PBEsol Born charges gives the cell's unreacted Si-H bonds (8, held in place) around the step SiH2Cl2(g) → SiHCl2* + H* (at two bonded surface atoms (bare Si and bare Si)) on otherwise H-covered Si(110) (1.3 nm² cell) (remark: not checked against measurements; the product may have lower forms; rough, from few k-points) a total integrated IR intensity of their stretching bands after the step (out-of-plane polarization) of 44 km/mol.
PBEsol Born charges gives the cell's unreacted O-H bonds (5, held in place) around the step O-H* + Si(nPr)Cl3 → O-SiCl3* + C3H8 on (101)-oriented alpha-cristobalite SiO2 with 4.9 Q3 Si-OH surface sites per nm² (1.6 nm² cell) (remark: not checked against measurements; rough, from few k-points) a total IR absorption intensity of these bonds' stretches in the step's initial state (E-field along the surface normal) of 34 km/mol.